Zn3MoN4 (zinc molybdenum nitride) [No. 31]; r2SCAN meta-GGA; largest longitudinal e: 0.65 C/m²; largest longitudinal d: 3.8 pC/N; largest shear d: 5.3 pC/N; size of hydrostatic d: 0.1 pC/N; largest longitudinal g: 27.2 mV m/N; largest thickness coupling k2: 1.1 %
ordered Mg0.8Cd0.2S [No. 119]; r2SCAN meta-GGA; largest longitudinal e: 0.35 C/m²; largest longitudinal d: 5.8 pC/N; largest shear d: 10.4 pC/N; size of hydrostatic d: 0.0 pC/N; largest longitudinal g: 92.3 mV m/N; largest thickness coupling k2: 2.0 %
AgGaTeS [No. 9]; r2SCAN+rVV10 and r2SCAN; largest longitudinal e: 0.20 C/m²; largest longitudinal d: 4.3 pC/N; largest shear d: 11.5 pC/N; size of hydrostatic d: 0.7 pC/N; largest longitudinal g: 43.6 mV m/N; largest thickness coupling k2: 0.4 %
Ba2MgSb2 (barium magnesium antimonide) [No. 36]; r2SCAN+rVV10 and r2SCAN; largest longitudinal e: 0.45 C/m²; largest longitudinal d: 20.1 pC/N; largest shear d: 30.5 pC/N; size of hydrostatic d: 3.7 pC/N; largest longitudinal g: 139 mV m/N; largest thickness coupling k2: 3.6 %
AgMg3(CO3)4 [C2]; r2SCAN and HSE06; largest longitudinal e: 0.27 C/m²; largest longitudinal d: 1.9 pC/N; largest shear d: 3.8 pC/N; size of hydrostatic d: 1.8 pC/N; largest longitudinal g: 27.2 mV m/N; largest thickness coupling k2: 0.5 %
FeSi-type OsSi [P213]; r2SCAN meta-GGA; largest longitudinal e: 1.51 C/m²; largest longitudinal d: 4.5 pC/N; largest shear d: 7.9 pC/N; size of hydrostatic d: 0.0 pC/N; largest longitudinal g: 15.0 mV m/N; largest thickness coupling k2: 1.7 %
SrAg2GeS4 [No. 23]; r2SCAN meta-GGA; largest longitudinal e: 0.11 C/m²; largest longitudinal d: 2.9 pC/N; largest shear d: 8.9 pC/N; size of hydrostatic d: 0.0 pC/N; largest longitudinal g: 25.5 mV m/N; largest thickness coupling k2: 0.1 %
ordered AgGaSe0.5S1.5 [No. 5]; r2SCAN meta-GGA; largest longitudinal e: 0.29 C/m²; largest longitudinal d: 6.2 pC/N; largest shear d: 17.4 pC/N; size of hydrostatic d: 0.1 pC/N; largest longitudinal g: 71.5 mV m/N; largest thickness coupling k2: 1.0 %
intermetallic HoAuSn [No. 216]; r2SCAN meta-GGA; largest longitudinal e: 0.45 C/m²; largest longitudinal d: 4.2 pC/N; largest shear d: 7.3 pC/N; size of hydrostatic d: 0.0 pC/N; largest longitudinal g: 22.9 mV m/N; largest thickness coupling k2: 0.7 %
Sc3InS6 (scandium indium sulfide) [No. 146]; r2SCAN meta-GGA; largest longitudinal e: 0.21 C/m²; largest longitudinal d: 2.6 pC/N; largest shear d: 4.5 pC/N; size of hydrostatic d: 1.1 pC/N; largest longitudinal g: 14.5 mV m/N; largest thickness coupling k2: 0.2 %
MgZnSe2 [P-4m2]; r2SCAN+rVV10 and r2SCAN; largest longitudinal e: 0.18 C/m²; largest longitudinal d: 3.0 pC/N; largest shear d: 5.9 pC/N; size of hydrostatic d: 0.0 pC/N; largest longitudinal g: 42.3 mV m/N; largest thickness coupling k2: 0.5 %
Bi2Cu2O2TeS [No. 99]; r2SCAN meta-GGA; largest longitudinal e: 1.51 C/m²; largest longitudinal d: 17.6 pC/N; largest shear d: 34.6 pC/N; size of hydrostatic d: 15.0 pC/N; largest longitudinal g: 43.3 mV m/N; largest thickness coupling k2: 6.6 %
GdY3O6 (gadolinium yttrium oxide) [No. 5]; r2SCAN and HSE06; largest longitudinal e: 0.04 C/m²; largest longitudinal d: 0.2 pC/N; largest shear d: 0.2 pC/N; size of hydrostatic d: 0.2 pC/N; largest longitudinal g: 1.5 mV m/N; largest thickness coupling k2: 0.0 %
CASN [No. 4]; r2SCAN meta-GGA; largest longitudinal e: 0.58 C/m²; largest longitudinal d: 2.8 pC/N; largest shear d: 6.8 pC/N; size of hydrostatic d: 0.6 pC/N; largest longitudinal g: 29.8 mV m/N; largest thickness coupling k2: 1.1 %
Zn2Mo3O8 (zinc molybdenum oxide) [No. 186]; r2SCAN+U; largest longitudinal e: 0.20 C/m²; largest longitudinal d: 1.0 pC/N; largest shear d: 2.2 pC/N; size of hydrostatic d: 1.0 pC/N; largest longitudinal g: 8.9 mV m/N; largest thickness coupling k2: 0.2 %
La3FeGaS7 (lanthanum iron gallium sulfide) [No. 173]; r2SCAN and HSE06; largest longitudinal e: 1.71 C/m²; largest longitudinal d: 54.8 pC/N; largest shear d: 58.0 pC/N; size of hydrostatic d: 15.4 pC/N; largest longitudinal g: 189 mV m/N; largest thickness coupling k2: 19.4 %
ordered BeGe0.5Si0.5N2 [No. 82]; r2SCAN meta-GGA; largest longitudinal e: 0.10 C/m²; largest longitudinal d: 0.2 pC/N; largest shear d: 0.5 pC/N; size of hydrostatic d: 0.0 pC/N; largest longitudinal g: 3.2 mV m/N; largest thickness coupling k2: 0.0 %
MnAl2Te4 (manganese aluminum telluride) [No. 121]; r2SCAN+rVV10 and PBEsol+U; largest longitudinal e: 0.05 C/m²; largest longitudinal d: 1.1 pC/N; largest shear d: 2.6 pC/N; size of hydrostatic d: 0.0 pC/N; largest longitudinal g: 12.4 mV m/N; largest thickness coupling k2: 0.0 %
Ag2InAsS4 [No. 1]; r2SCAN meta-GGA; largest longitudinal e: 1.69 C/m²; largest longitudinal d: 91.3 pC/N; largest shear d: 155 pC/N; size of hydrostatic d: 16.4 pC/N; largest longitudinal g: 268 mV m/N; largest thickness coupling k2: 23.6 %
Cr4OF11 [No. 3]; r2SCAN+U and HSE06; largest longitudinal e: 0.08 C/m²; largest longitudinal d: 0.5 pC/N; largest shear d: 1.0 pC/N; size of hydrostatic d: 0.6 pC/N; largest longitudinal g: 10.2 mV m/N; largest thickness coupling k2: 0.1 %
zinc aluminum telluride [No. 111]; r2SCAN+rVV10 and r2SCAN; largest longitudinal e: 0.08 C/m²; largest longitudinal d: 1.2 pC/N; largest shear d: 2.2 pC/N; size of hydrostatic d: 0.0 pC/N; largest longitudinal g: 14.1 mV m/N; largest thickness coupling k2: 0.1 %
LiBeN2H5F4 [Pna21]; r2SCAN meta-GGA; largest longitudinal e: 0.36 C/m²; largest longitudinal d: 11.1 pC/N; largest shear d: 14.2 pC/N; largest longitudinal g: 185 mV m/N; largest thickness coupling k2: 3.5 %; largest shear thickness coupling k2: 5.3 %
indium oxyhydroxide [No. 31]; r2SCAN meta-GGA; largest longitudinal e: 1.09 C/m²; largest longitudinal d: 5.0 pC/N; largest shear d: 5.7 pC/N; size of hydrostatic d: 4.7 pC/N; largest longitudinal g: 51.0 mV m/N; largest thickness coupling k2: 5.5 %
Hf3SiO8 [P-43m]; r2SCAN meta-GGA; largest longitudinal e: 1.82 C/m²; largest longitudinal d: 10.3 pC/N; largest shear d: 17.9 pC/N; size of hydrostatic d: 0.0 pC/N; largest longitudinal g: 54.3 mV m/N; largest thickness coupling k2: 5.2 %
ordered Mg0.5Cd0.5Te [No. 31]; r2SCAN+rVV10 and r2SCAN; largest longitudinal e: 0.17 C/m²; largest longitudinal d: 4.8 pC/N; largest shear d: 9.6 pC/N; size of hydrostatic d: 0.6 pC/N; largest longitudinal g: 59.8 mV m/N; largest thickness coupling k2: 0.6 %
BiMg2FeO6 (bismuth magnesium iron oxide) [No. 146]; r2SCAN+U and HSE06; largest longitudinal e: 0.37 C/m²; largest longitudinal d: 2.6 pC/N; largest shear d: 5.6 pC/N; size of hydrostatic d: 1.1 pC/N; largest longitudinal g: 20.1 mV m/N; largest thickness coupling k2: 0.4 %
Zn4MnTe5 (zinc manganese telluride) [No. 8]; r2SCAN+rVV10 and PBEsol+U; largest longitudinal e: 0.05 C/m²; largest longitudinal d: 0.8 pC/N; largest shear d: 1.8 pC/N; size of hydrostatic d: 0.1 pC/N; largest longitudinal g: 8.5 mV m/N; largest thickness coupling k2: 0.0 %
Ag2ZnIn2S5 (silver zinc indium sulfide) [No. 8]; r2SCAN meta-GGA; largest longitudinal e: 0.34 C/m²; largest longitudinal d: 6.4 pC/N; largest shear d: 12.1 pC/N; size of hydrostatic d: 0.4 pC/N; largest longitudinal g: 72.1 mV m/N; largest thickness coupling k2: 1.3 %
Na5Tm4Si4O16F [No. 82]; r2SCAN meta-GGA; largest longitudinal e: 0.16 C/m²; largest longitudinal d: 1.6 pC/N; largest shear d: 7.0 pC/N; size of hydrostatic d: 0.0 pC/N; largest longitudinal g: 15.9 mV m/N; largest thickness coupling k2: 0.1 %
ZnS [P3m1]; r2SCAN meta-GGA; largest longitudinal e: 0.16 C/m²; largest longitudinal d: 1.6 pC/N; largest shear d: 2.7 pC/N; size of hydrostatic d: 0.1 pC/N; largest longitudinal g: 21.0 mV m/N; largest thickness coupling k2: 0.2 %
Ag2CdSiO4 [No. 82]; r2SCAN meta-GGA; largest longitudinal e: 0.43 C/m²; largest longitudinal d: 10.4 pC/N; largest shear d: 27.9 pC/N; size of hydrostatic d: 0.0 pC/N; largest longitudinal g: 38.1 mV m/N; largest thickness coupling k2: 0.6 %
BaMn(SO4)2 [No. 150]; r2SCAN+U and HSE06; largest longitudinal e: 0.14 C/m²; largest longitudinal d: 2.1 pC/N; largest shear d: 4.5 pC/N; size of hydrostatic d: 0.0 pC/N; largest longitudinal g: 29.6 mV m/N; largest thickness coupling k2: 0.5 %